First-principles data

Formula  Symmetry  Case  Method  Result
Zr2TiPdSi4  Pm  -  DFT (LDA)  density of states N(E) averaged over approximately E_F ± 0.4 eV 0.461 states/eV per atom
HfZrNbN3  Imm2  -  revPBE  density of states N(E) averaged over approximately E_F ± 0.4 eV 0.328 states/eV per atom
IrCo2NiAl4  Pmmm  -  DFT-PBE  density of states N(E) averaged over approximately E_F ± 0.4 eV 0.451 states/eV per atom; spin polarization near E_F 8.31 %; maximum spin magnetic moment on a single atom 0.332 μB
Ba4BiSb  I4mm  -  DFT-PBEsol  density of states N(E) averaged over approximately E_F ± 0.4 eV 0.638 states/eV per atom
CdSnP2  R3m  Te_P center (next to 3 Cd and 1 Sn), 25% Te  DFT-PBEsol  density of states N(E) averaged over approximately E_F ± 0.4 eV 0.274 states/eV per atom
Lu2CoGa8  P4/mmm  Al_Ga center (site 1 of 3), 12.5% Al  DFT (r2SCAN)  density of states N(E) averaged over approximately E_F ± 0.4 eV 0.311 states/eV per atom
antiperovskite Ti3InC  Pm-3m  -  DFT-PBE  density of states N(E) averaged over approximately E_F ± 0.4 eV 0.750 states/eV per atom
SnSi3C2Ge2  P3m1  neutral Ge vacancy (site 1 of 2), 32-atom cell  GFN1-xTB (tight binding)  density of states N(E) averaged over approximately E_F ± 0.4 eV 0.207 states/eV per atom
ordered Zr0.5Ti0.5Si2  F222  neutral Ti_Zr center, 36-atom cell  DFT-PBE  density of states N(E) averaged over approximately E_F ± 0.4 eV 0.357 states/eV per atom
W14TaMo  I-42m  -  DFT-PBE  density of states N(E) averaged over approximately E_F ± 0.4 eV 0.449 states/eV per atom; formation energy referenced to the P-4m2 phases of W7Mo and W7Ta -5.475 meV per atom
HfZrW3Ti3Si8  Pmm2  -  WC  density of states N(E) averaged over approximately E_F ± 0.4 eV 0.548 states/eV per atom
ZrN  P63/mmc  Hf substituting for Zr, 25% Hf  DFT-PBEsol  density of states N(E) averaged over approximately E_F ± 0.4 eV 0.278 states/eV per atom